Relaxed structures from a DFT study of Si on Ga's site at the As core of the Frank partial of vacancy type in GaAs (F-43m)

They can include metastable forms and reference structures, such as a clean host or a free molecule. Learned potentials proposed many of the starting structures, and made any amorphous part.

The defect in the dipole's cell (As308Ga307Si, charge -1), relaxed in r2SCAN:
616
Lattice="21.3215 -21.2769 -1.8854 20.0624 21.2769 1.9412 0 0 16.0337" pbc="T T T"
As 23.974 -11.877 0.049
Ga 26.293 -11.043 0.029
As 26.296 -8.584 0.033
Ga 28.542 -7.616 0.008
As 33.072 -7.455 0.033
Ga 7.885 -6.607 0.046
As 28.516 -5.207 0.023
As 14.832 -4.946 0.046
Ga 24.012 -4.543 0.042
As 7.946 -4.141 0.049
Ga 30.559 -3.881 0.035
Ga 10.303 -3.522 0.019
Ga 3.374 -2.953 0.029
As 24.105 -2.108 0.041
Ga 29.547 -1.698 0.037
Ga 26.368 -1.223 0.024
As 3.537 -0.47 0.028
As 19.112 -18.343 0.09
Ga 21.502 -17.583 0.093
As 21.589 -15.119 0.071
Ga 23.948 -14.343 0.058
Ga 16.949 -14.097 0.075
As 17.003 -11.632 0.068
Ga 19.349 -10.947 0.063
Ga 12.427 -10.372 0.061
As 19.382 -8.497 0.06
As 12.432 -7.912 0.054
Ga 21.704 -7.753 0.052
Ga 14.804 -7.379 0.051
Ga 35.276 -6.262 0.053
As 21.711 -5.308 0.053
Ga 17.18 -4.327 0.06
As 35.283 -3.735 0.051
Ga 37.643 -2.851 0.057
As 17.228 -1.907 0.067
Ga 19.549 -1.17 0.059
As 37.712 -0.355 0.051
Ga 8.475 0.182 0.104
Si 12.615 -0.694 0.216
As 12.631 1.625 0.827
Ga 9.465 7.571 1.788
As 7.357 6.187 1.946
As 14.095 7.653 1.925
As 9.533 10.03 1.877
Ga 11.686 11.332 1.913
Ga 27.462 -14.29 2.042
As 27.475 -11.787 2.044
Ga 29.689 -10.625 2.019
As 29.764 -8.161 2.033
Ga 25.155 -7.767 2.039
Ga 31.895 -6.785 2.042
As 25.156 -5.316 2.041
Ga 27.415 -4.387 2.027
As 31.89 -4.274 2.041
As 4.509 -3.833 2.039
Ga 6.898 -3.154 2.045
Ga 34.056 -2.935 2.048
As 27.734 -1.955 2.03
Ga 22.989 -1.247 2.046
As 34.065 -0.305 2.04
Ga 4.8 0.312 2.042
Ga 38.963 0.453 2.048
Ga 31.876 0.996 2.03
As 22.992 1.181 2.047
Ga 25.3 1.957 2.034
As 4.972 2.817 2.016
As 32.159 3.479 2.021
Ga 7.382 3.608 2.025
Ga 34.544 4.033 2.023
As 25.304 4.364 2.024
As 18.542 4.526 2.047
Ga 27.649 4.934 2.021
Ga 20.829 5.308 2.027
As 34.654 6.52 2.011
As 27.728 7.367 2.005
As 20.85 7.748 1.994
Ga 30.107 7.874 2.007
Ga 23.165 8.489 1.997
Ga 16.34 8.583 1.964
As 30.126 10.331 1.997
As 23.196 10.933 1.983
As 16.311 11.026 1.951
Ga 25.537 11.622 1.988
Ga 18.616 11.868 1.965
As 25.579 14.069 1.979
As 18.643 14.324 1.956
Ga 20.986 15.109 1.966
As 21.058 17.568 1.96
As 22.682 -18.407 2.106
Ga 17.941 -17.49 2.092
As 25.12 -15.148 2.071
As 18.066 -15.011 2.078
Ga 20.429 -14.278 2.076
As 20.484 -11.814 2.065
As 13.546 -11.323 2.056
Ga 22.82 -11.046 2.055
Ga 15.899 -10.708 2.069
As 22.846 -8.587 2.052
As 15.92 -8.257 2.066
As 8.966 -7.561 2.055
Ga 18.268 -7.619 2.062
Ga 11.319 -6.967 2.062
As 18.292 -5.181 2.064
As 11.323 -4.501 2.08
Ga 20.606 -4.451 2.057
Ga 13.719 -4.13 2.061
As 20.679 -2.014 2.057
As 13.727 -1.716 2.096
Ga 16.113 -1.069 2.074
As 7.131 -0.643 2.071
As 16.267 1.321 2.092
Ga 18.533 2.097 2.066
Ga 13.995 5.26 2.136
As 11.571 4.75 2.538
As 12.743 1.497 3.363
As 10.848 6.887 3.659
Ga 12.899 8.278 3.907
As 12.893 10.711 3.924
As 15.152 14.25 3.944
As 17.508 17.6 3.949
As 19.983 20.878 3.942
Ga 26.277 -11.039 4.048
As 26.284 -8.578 4.049
As 12.456 -7.945 4.038
Ga 28.517 -7.583 4.03
As 33.077 -7.47 4.043
As 28.501 -5.184 4.04
Ga 24.016 -4.545 4.047
Ga 30.556 -3.879 4.044
As 35.282 -3.736 4.049
Ga 3.357 -2.959 4.035
As 24.108 -2.11 4.048
Ga 29.545 -1.696 4.018
Ga 26.372 -1.228 4.043
As 3.484 -0.475 4.013
As 37.709 -0.353 4.048
Ga 1.155 0.395 4.004
As 30.537 0.501 4.039
Ga 35.361 0.515 4.033
As 26.403 1.153 4.046
Ga 15.042 2.107 4.026
As 35.62 3.047 4.03
Ga 3.756 3.649 4.001
As 28.739 4.121 4.044
As 21.917 4.455 4.039
Ga 31.127 4.485 4.038
Ga 24.223 5.197 4.044
Ga 17.434 5.345 4.05
As 31.214 6.943 4.017
Ga 33.577 7.492 4.013
As 24.275 7.626 4.002
As 17.441 7.779 3.988
Ga 26.614 8.283 3.988
Ga 19.737 8.588 3.999
As 26.645 10.715 3.987
As 19.752 11.036 3.976
Ga 29.019 11.26 4
Ga 15.133 11.771 3.953
Ga 22.079 11.801 3.984
As 22.125 14.257 3.975
Ga 24.481 14.975 3.985
Ga 17.471 15.131 3.957
Ga 19.881 18.401 3.958
As 19.106 -18.342 4.102
Ga 21.495 -17.582 4.109
As 21.582 -15.118 4.086
Ga 23.939 -14.34 4.077
Ga 16.948 -14.105 4.08
As 23.963 -11.875 4.064
As 17.004 -11.639 4.069
Ga 19.351 -10.95 4.069
Ga 12.443 -10.394 4.055
As 19.384 -8.499 4.063
Ga 21.707 -7.756 4.057
Ga 14.815 -7.362 4.08
Ga 7.867 -6.63 4.062
Ga 35.277 -6.265 4.058
As 21.715 -5.31 4.056
As 14.84 -4.922 4.093
Ga 17.191 -4.325 4.075
As 7.906 -4.16 4.071
Ga 37.64 -2.85 4.062
As 17.244 -1.905 4.072
Ga 19.558 -1.165 4.058
As 19.565 1.266 4.097
Ga 21.863 2.021 4.053
As 8.55 2.605 4.054
As 15.174 4.501 4.092
Ga 10.277 -3.638 4.18
Ga 12.673 -0.775 4.161
Ga 8.236 0.096 4.173
Ga 11.017 3.095 4.245
Ga 28.617 1.831 4.801
As 10.338 -1.227 4.856
Ga 9.562 7.317 5.796
As 9.602 9.871 5.834
As 7.351 6.141 5.906
As 13.996 7.521 5.939
Ga 11.687 11.308 5.927
As 27.491 -11.805 6.038
Ga 29.719 -10.671 5.959
As 29.777 -8.191 6.005
Ga 31.894 -6.784 6.039
Ga 27.41 -4.377 6.048
As 31.892 -4.269 6.047
As 4.474 -3.848 6.048
As 27.746 -1.949 6.048
As 34.131 -0.335 6.049
Ga 4.661 0.33 6.04
Ga 31.938 0.874 6.04
Ga 25.227 1.917 6.04
As 4.954 2.816 6.006
As 32.156 3.415 6.03
Ga 7.384 3.587 6.033
Ga 34.53 4.022 6.031
As 25.346 4.345 6.029
Ga 27.675 5.066 6.026
Ga 20.81 5.294 6.044
As 34.653 6.51 6.017
As 27.713 7.462 6.013
As 20.86 7.737 6
Ga 30.11 7.89 6.016
Ga 16.25 8.515 5.982
Ga 23.172 8.486 6.005
As 30.136 10.341 6.007
As 23.192 10.926 5.991
As 16.285 10.979 5.963
Ga 25.537 11.592 5.998
Ga 18.593 11.844 5.976
As 25.568 14.043 5.992
As 18.629 14.307 5.965
Ga 20.973 15.098 5.974
As 21.044 17.559 5.967
As 22.689 -18.406 6.115
Ga 17.938 -17.488 6.104
As 25.138 -15.147 6.076
As 18.061 -15.007 6.09
Ga 20.423 -14.275 6.088
Ga 27.498 -14.315 6.052
As 20.478 -11.811 6.078
As 13.547 -11.331 6.065
Ga 22.814 -11.041 6.069
Ga 15.903 -10.727 6.074
As 22.841 -8.582 6.065
As 15.932 -8.283 6.068
Ga 25.15 -7.76 6.053
As 8.977 -7.571 6.065
Ga 18.274 -7.628 6.069
Ga 11.364 -7.092 6.066
As 25.152 -5.309 6.055
As 18.301 -5.194 6.071
As 11.41 -4.667 6.082
Ga 20.611 -4.46 6.063
Ga 13.74 -4.004 6.103
Ga 6.847 -3.169 6.079
Ga 34.074 -2.95 6.056
As 20.675 -2.025 6.062
Ga 22.982 -1.257 6.052
Ga 16.189 -1.033 6.093
As 6.921 -0.641 6.108
Ga 38.948 0.453 6.058
As 22.95 1.17 6.052
As 16.049 1.37 6.14
Ga 18.383 2.109 6.084
As 18.51 4.536 6.074
Ga 13.894 5.07 6.075
As 13.838 -1.557 6.164
As 12.118 3.414 6.372
Ga 28.617 1.831 7.274
As 10.373 -1.209 7.419
As 10.716 6.838 7.844
Ga 12.828 8.194 7.937
As 12.876 10.659 7.936
Ga 26.292 -11.042 8.047
Ga 28.541 -7.616 8.025
As 33.072 -7.457 8.049
As 28.514 -5.207 8.039
Ga 10.295 -3.643 8.012
Ga 3.347 -2.957 8.05
Ga 26.364 -1.223 8.042
As 3.453 -0.471 8.047
Ga 8.303 0.161 8.027
Ga 1.137 0.398 8.027
As 30.536 0.501 8.039
As 26.403 1.157 8.035
As 35.618 3.047 8.039
Ga 3.772 3.652 8.011
As 28.737 4.125 8.014
As 21.927 4.453 8.042
Ga 31.126 4.483 8.019
Ga 24.23 5.195 8.016
As 31.214 6.94 8.018
Ga 33.578 7.487 8.018
As 24.273 7.625 8.014
As 17.448 7.78 7.983
Ga 26.613 8.278 8.034
Ga 19.742 8.585 7.993
As 26.643 10.709 8.013
As 19.751 11.032 7.982
Ga 29.016 11.253 8.011
Ga 15.111 11.755 7.958
Ga 22.076 11.795 7.992
As 15.142 14.242 7.952
As 22.114 14.249 7.983
Ga 24.466 14.962 7.991
Ga 17.463 15.126 7.965
As 17.501 17.598 7.957
Ga 19.873 18.401 7.966
As 19.971 20.88 7.954
As 19.109 -18.342 8.11
Ga 21.499 -17.582 8.115
As 21.587 -15.117 8.091
Ga 23.947 -14.341 8.081
Ga 16.948 -14.097 8.094
As 23.972 -11.876 8.068
As 17.002 -11.63 8.087
Ga 19.348 -10.945 8.082
Ga 12.441 -10.425 8.077
As 26.294 -8.583 8.05
As 19.38 -8.495 8.08
As 12.466 -7.985 8.072
Ga 21.702 -7.751 8.071
Ga 14.822 -7.388 8.067
Ga 7.872 -6.633 8.069
Ga 35.276 -6.263 8.07
As 21.709 -5.305 8.073
As 14.861 -4.958 8.069
Ga 24.009 -4.541 8.06
Ga 17.201 -4.329 8.076
As 7.92 -4.167 8.068
Ga 30.558 -3.881 8.052
As 35.282 -3.736 8.068
Ga 37.641 -2.851 8.075
As 24.1 -2.107 8.061
As 17.272 -1.911 8.09
Ga 29.545 -1.698 8.053
Ga 19.576 -1.171 8.077
As 37.711 -0.354 8.072
Ga 35.363 0.515 8.065
As 19.573 1.261 8.053
Ga 21.868 2.02 8.055
As 8.588 2.797 8.059
As 15.11 4.518 8.12
Ga 17.384 5.349 8.082
Ga 12.687 -0.612 8.187
Ga 14.942 2.113 8.248
Ga 10.735 4.31 8.166
As 12.602 1.733 8.945
Ga 9.477 7.557 9.797
As 14.095 7.655 9.941
As 9.538 10.02 9.891
Ga 11.687 11.329 9.929
Ga 29.691 -10.627 10.03
As 29.765 -8.162 10.047
Ga 11.341 -7.022 10.043
As 11.362 -4.588 10.041
Ga 27.413 -4.386 10.044
As 4.497 -3.838 10.048
As 27.731 -1.954 10.047
As 7.048 -0.633 10.045
Ga 4.753 0.315 10.02
Ga 31.877 0.996 10.048
Ga 25.299 1.955 10.05
As 4.967 2.817 10.027
As 32.158 3.478 10.039
Ga 34.544 4.033 10.042
As 25.302 4.362 10.042
Ga 27.647 4.93 10.038
Ga 20.828 5.308 10.044
As 7.364 6.177 9.957
As 34.654 6.518 10.03
As 27.726 7.361 10.022
As 20.848 7.746 10.011
Ga 30.104 7.867 10.024
Ga 23.162 8.485 10.014
Ga 16.338 8.584 9.981
As 30.128 10.321 10.016
As 23.19 10.926 10
As 16.309 11.026 9.968
Ga 25.53 11.61 10.006
Ga 18.614 11.866 9.982
As 25.568 14.054 9.997
As 18.637 14.322 9.973
Ga 20.977 15.104 9.984
As 21.038 17.563 9.976
As 22.69 -18.409 10.123
Ga 17.941 -17.489 10.112
As 25.126 -15.152 10.088
As 18.065 -15.009 10.098
Ga 20.428 -14.277 10.096
Ga 27.469 -14.295 10.055
As 20.482 -11.813 10.085
As 27.478 -11.79 10.058
As 13.548 -11.332 10.089
Ga 22.819 -11.045 10.074
Ga 15.898 -10.706 10.091
As 22.844 -8.586 10.071
As 15.921 -8.254 10.094
Ga 25.154 -7.766 10.057
As 8.971 -7.569 10.073
Ga 18.268 -7.616 10.085
Ga 31.895 -6.786 10.057
As 25.154 -5.314 10.06
As 18.291 -5.179 10.092
Ga 20.604 -4.449 10.08
As 31.891 -4.274 10.058
Ga 13.739 -4.108 10.07
Ga 6.881 -3.147 10.063
Ga 34.057 -2.935 10.066
As 20.677 -2.012 10.09
As 13.789 -1.715 10.117
Ga 22.987 -1.247 10.071
Ga 16.13 -1.085 10.087
As 34.067 -0.305 10.06
Ga 38.96 0.453 10.076
As 22.991 1.18 10.062
As 16.271 1.313 10.109
Ga 18.527 2.099 10.078
Ga 7.391 3.591 10.052
As 18.543 4.529 10.062
Ga 13.994 5.261 10.146
As 11.576 4.739 10.559
As 10.318 -1.245 11.269
As 12.773 1.509 11.45
As 10.852 6.881 11.679
Ga 12.897 8.277 11.922
As 12.893 10.711 11.941
Ga 28.518 -7.583 12.044
Ga 10.259 -3.542 12.01
Ga 29.545 -1.696 12.036
As 3.524 -0.473 12.046
Ga 1.184 0.392 12.034
Ga 15.058 2.123 12.043
As 35.62 3.048 12.05
Ga 3.766 3.643 12.018
As 31.213 6.942 12.035
Ga 33.578 7.486 12.037
As 24.272 7.624 12.02
As 17.443 7.786 12.005
Ga 26.612 8.279 12.005
Ga 19.738 8.591 12.016
As 26.642 10.709 12.004
As 19.751 11.037 11.994
Ga 29.015 11.256 12.016
Ga 15.132 11.771 11.971
Ga 22.077 11.8 12.002
As 15.151 14.25 11.962
As 22.12 14.254 11.991
Ga 24.473 14.972 12.001
Ga 17.47 15.131 11.976
As 17.506 17.6 11.968
Ga 19.878 18.402 11.98
As 19.978 20.879 11.979
As 19.112 -18.342 12.12
Ga 21.503 -17.586 12.125
As 21.586 -15.12 12.103
Ga 23.944 -14.344 12.093
Ga 16.947 -14.103 12.099
As 23.965 -11.877 12.081
As 17.003 -11.637 12.091
Ga 26.28 -11.041 12.062
Ga 19.349 -10.947 12.089
Ga 12.44 -10.381 12.082
As 26.286 -8.58 12.064
As 19.382 -8.497 12.086
As 12.448 -7.932 12.065
Ga 21.705 -7.754 12.077
As 33.077 -7.469 12.06
Ga 14.805 -7.348 12.105
Ga 7.864 -6.619 12.075
Ga 35.278 -6.264 12.076
As 21.713 -5.309 12.079
As 28.502 -5.184 12.055
As 14.822 -4.907 12.123
Ga 24.014 -4.544 12.067
Ga 17.175 -4.32 12.099
As 7.905 -4.159 12.078
Ga 30.557 -3.878 12.059
As 35.283 -3.736 12.068
Ga 3.369 -2.955 12.053
Ga 37.642 -2.85 12.082
As 24.106 -2.11 12.071
As 17.225 -1.9 12.112
Ga 19.543 -1.164 12.093
Ga 26.371 -1.228 12.063
Ga 12.542 -0.81 12.076
As 37.711 -0.353 12.075
Ga 8.372 0.026 12.082
As 30.536 0.502 12.057
Ga 35.362 0.516 12.055
As 26.402 1.153 12.064
As 19.567 1.266 12.107
Ga 21.864 2.02 12.067
As 8.564 2.578 12.06
As 28.738 4.121 12.062
As 15.181 4.515 12.105
As 21.915 4.454 12.057
Ga 31.126 4.484 12.056
Ga 24.221 5.195 12.062
Ga 17.438 5.354 12.065
Ga 11.022 3.086 12.275
Ga 28.616 1.831 12.818
Ga 9.558 7.324 13.799
As 7.357 6.136 13.919
As 9.601 9.876 13.85
Ga 11.687 11.309 13.943
Ga 29.718 -10.668 13.974
As 29.777 -8.188 14.021
As 11.336 -4.544 14.043
As 4.981 2.807 14.019
As 32.156 3.415 14.048
Ga 7.405 3.575 14.031
As 25.345 4.345 14.047
Ga 27.674 5.067 14.044
As 34.652 6.512 14.043
As 13.997 7.528 13.957
As 27.713 7.464 14.03
As 20.859 7.736 14.017
Ga 30.109 7.893 14.033
Ga 16.252 8.518 13.999
Ga 23.17 8.485 14.022
As 30.135 10.344 14.024
As 23.191 10.925 14.008
As 16.286 10.981 13.981
Ga 25.535 11.593 14.013
Ga 18.595 11.847 13.994
As 25.567 14.042 14.004
As 18.632 14.309 13.983
Ga 20.976 15.101 13.993
As 21.052 17.562 13.984
As 22.704 -18.408 14.131
Ga 17.94 -17.488 14.119
As 25.144 -15.155 14.091
As 18.063 -15.008 14.106
Ga 20.425 -14.277 14.103
Ga 27.501 -14.316 14.062
As 20.48 -11.812 14.093
As 27.493 -11.806 14.053
As 13.539 -11.313 14.094
Ga 22.816 -11.043 14.084
Ga 15.898 -10.721 14.094
As 22.843 -8.584 14.081
As 15.924 -8.277 14.09
Ga 25.152 -7.762 14.069
As 8.978 -7.554 14.076
Ga 18.267 -7.625 14.091
Ga 11.345 -6.986 14.06
Ga 31.894 -6.783 14.056
As 25.154 -5.311 14.071
As 18.29 -5.19 14.093
Ga 20.603 -4.46 14.084
Ga 27.412 -4.378 14.064
As 31.892 -4.269 14.063
Ga 13.682 -3.985 14.125
As 4.506 -3.833 14.061
Ga 6.889 -3.135 14.089
Ga 34.073 -2.95 14.073
As 20.667 -2.025 14.088
As 27.749 -1.95 14.064
Ga 22.977 -1.257 14.075
Ga 16.108 -1.032 14.112
As 7.106 -0.626 14.129
As 34.128 -0.335 14.067
Ga 4.798 0.305 14.05
Ga 38.964 0.453 14.08
Ga 31.936 0.875 14.058
As 22.948 1.17 14.069
As 16.07 1.37 14.142
Ga 25.226 1.916 14.058
Ga 18.399 2.107 14.097
Ga 34.529 4.024 14.052
As 18.507 4.535 14.091
Ga 13.896 5.079 14.087
Ga 20.807 5.294 14.063
As 13.707 -1.51 14.205
As 12.107 3.448 14.409
Ga 28.616 1.833 15.291
As 10.463 -1.147 15.49
As 10.7 6.868 15.862
Ga 1.193 0.393 16.043
Ga 3.788 3.641 16.019
As 28.738 4.127 16.031
Ga 31.126 4.486 16.036
Ga 24.23 5.197 16.034
As 31.213 6.944 16.035
Ga 33.574 7.5 16.041
As 24.275 7.627 16.031
As 17.447 7.774 16
Ga 12.831 8.198 15.954
Ga 19.741 8.584 16.01
As 12.876 10.661 15.954
As 26.646 10.718 16.029
As 19.753 11.033 15.999
Ga 29.019 11.269 16.026
Ga 15.112 11.756 15.976
Ga 22.079 11.801 16.009
As 15.144 14.243 15.97
As 22.125 14.256 15.999
Ga 24.479 14.976 16.003
Ga 17.466 15.128 15.983
As 17.508 17.6 15.975
Ga 19.885 18.402 15.985
As 19.995 20.879 15.98
As 30.534 0.502 16.056
Ga 35.363 0.515 16.079
As 26.402 1.157 16.053
As 19.574 1.261 16.073
Ga 21.87 2.019 16.075
As 8.606 2.829 16.085
As 35.62 3.046 16.056
As 15.099 4.511 16.138
As 21.927 4.453 16.059
Ga 17.379 5.34 16.102
Ga 26.615 8.285 16.051
Ga 14.98 2.103 16.232
Ga 10.712 4.369 16.18
